| formula | space group | system | functional | remark | result |
|---|---|---|---|---|---|
| AgPSe | Pnma, No. 62 | - | r2SCAN+D3(BJ) | - | density of states N(E) averaged over approximately EF ± 0.4 eV 0.117 states/eV per atom |
| SnCu3O4 | Pc, No. 7 | - | BEEF-vdW | - | density of states N(E) averaged over approximately EF ± 0.4 eV 0.490 states/eV per atom; spin polarisation near the Fermi level -34.14 %; largest local magnetic moment (spin contribution) 0.331 μB |
| CoNi4Fe3 | I4/mmm, No. 139 | - | rev-vdW-DF2 | doubtful | density of states N(E) averaged over approximately EF ± 0.4 eV 0.852 states/eV per atom; spin polarisation near the Fermi level -36.39 %; largest local magnetic moment (spin contribution) 2.666 μB |
| SnTe2 | Pa-3 | -3% biaxial strain in the (111) plane | r2SCAN+SOC | doubtful | density of states N(E) averaged over approximately EF ± 0.4 eV 0.436 states/eV per atom |
| Cd3N2 | C2/m, No. 12 | constrained to the Ca3N2 lattice | EV93 | - | density of states N(E) averaged over approximately EF ± 0.4 eV 0.231 states/eV per atom |
| CrAsSiO | Pmmn, No. 59 | moments aligned in the same direction | DFT (LDA) | doubtful | density of states N(E) averaged over approximately EF ± 0.4 eV 0.406 states/eV per atom |
| W5Mo7 | P2/m, No. 10 | biaxial ε∥ = +1%, (001) plane | MS2 | doubtful | density of states N(E) averaged over approximately EF ± 0.4 eV 0.530 states/eV per atom |
| Pt3Ni5 | R3m, No. 160 | magnetic ordering: ferromagnetic | rMS-RPBEl | - | density of states N(E) averaged over approximately EF ± 0.4 eV 0.907 states/eV per atom; spin polarisation near the Fermi level -56.28 %; largest local magnetic moment (spin contribution) 1.029 μB |
| Zr2PdAuGa2 | P-3m1 | P-3m1 order with 38% unlike pairs | hybrid DFT (HSE06) | - | density of states N(E) averaged over approximately EF ± 0.4 eV 0.504 states/eV per atom |
| HfTaNbWSi2 | Ama2, No. 40 | - | SCAN+rVV10 | - | density of states N(E) averaged over approximately EF ± 0.4 eV 0.596 states/eV per atom |
| CaCu2O3 | Pmmn, No. 59 | biaxial ε∥ = -0.5%, (001) plane | DFT (r2SCAN) | - | density of states N(E) averaged over approximately EF ± 0.4 eV 0.276 states/eV per atom; strain-induced change in total energy 0.344 meV per atom; half-trace of the in-plane stress tensor (compression negative) -0.976 GPa |
| ZrTa2TiO8 | P2/m | at 7.5 GPa | DFT (PBEsol) | - | density of states N(E) averaged over approximately EF ± 0.4 eV 0.448 states/eV per atom; spin polarisation near the Fermi level 26.78 %; largest local magnetic moment (spin contribution) 0.612 μB |